MACE-MPA-0 (machine-learned potential) predicts that Hf substituting for Y in YNi5B2 [Immm] (1 in 4) has a substitution energy of 0.18 eV. HSE predicts that a (110)-oriented RuPtNi₂ surface [P4/mmm, No. 123] (5.6 Å film) has a theoretical band gap of 0.00 eV. r²SCAN gives a neutral Ir vacancy in V2Ru5Ir [Amm2] (32-atom cell, from the pure elements) a formation energy of 2.92 eV. HSE03 gives the V_Ho[0] defect in HoH₃O₃ [P6₃/m, No. 176] (28-atom cell) a theoretical widest gap near the Fermi level of 1.038 eV, a theoretical gap between filled and empty levels of 0.393 eV, a net spin moment of the cell of 15 μB and a largest spin moment on one atom of 4.505 μB.